DFT results

Within r2SCAN, NbN (Fm-3m) (in biaxial tension in (110), equal strains in the plane, free along its normal) (remark: in r2SCAN the structure is unstable, or nearly so, even before it's strained) is found to have an interatomic distance of the most elongated Nb-N neighbor pair at 18% applied biaxial strain of 2.603 angstrom, an interatomic distance of the most elongated Nb-N neighbor pair at 20% applied biaxial strain of 2.647 angstrom, an interatomic distance of the most elongated Nb-N neighbor pair at 22% applied biaxial strain of 2.691 angstrom, an interatomic distance of the most elongated Nb-N neighbor pair at 24% applied biaxial strain of 2.735 angstrom, an interatomic distance of the most elongated Nb-N neighbor pair at 26% applied biaxial strain of 2.779 angstrom and an interatomic distance of the most elongated Nb-N neighbor pair at 28% applied biaxial strain of 2.823 angstrom.